crystal	system	method	remark	minimum bond length from adsorbed-species carbon to surface ruthenium [Å]	longest intra-adsorbate C-C bond length [Å]
CCHC(CC)CHCHCC on O/Ru(0001) at an O precoverage of 9.8 atoms/nm²	surface cell area 1.02 nm²	rev-vdW-DF2	the layer rearranges into a higher form than its reference, and a lower one may exist; an adsorbed state may be short-lived	1.95	1.45